Calculated properties

[DFT (r2SCAN)] TiSi2 [Fddd], free-standing 0.62 nm thick (010) film, with a the shortest axis and c the longest, 9 atomic layers, both faces Si-terminated and cut 0.72 Å above the next Ti layer, with 4.9 N atoms/nm² adsorbed in an ordered layer on the top face (remark: not checked against measurements; partly reconstructed from the ideal cut): adsorption energy per N atom relative to ½ N2 (negative = bound, no ZPE) = -0.52 eV
[PBEsol on rescaled r2SCAN geometries] Rh [Fm-3m], free-standing (110) slab, 1.21 nm thick,, slab of 9 atomic layers, ordered N adlayer (9.8 atoms/nm²) on the top surface (remark: not checked against measurements): adsorption energy per N atom relative to ½ N2 (negative = bound, no ZPE) = -0.29 eV
[RPBE on rescaled r2SCAN geometries] CuAl2 [I4/mcm], free-standing (100) slab, 0.8 nm thick,, 8-atomic-layer slab with two Al-terminated surfaces, each cleaved 1.09 Å above the underlying Al layer, top side carrying an ordered N adlayer of 3.5 × 10¹⁴ atoms/cm² (remark: not checked against measurements; partly reconstructed from the ideal cut): adsorption energy per N atom relative to ½ N2 (negative = bound, no ZPE) = -0.65 eV
[DFT (r2SCAN)] WSi2 [I4/mmm], free-standing (110) slab, 1.14 nm thick,, slab of 5 atomic layers, ordered N adlayer (5.6 atoms/nm²) on the top surface (remark: not checked against measurements): adsorption energy per N atom relative to ½ N2 (negative = bound, no ZPE) = -0.48 eV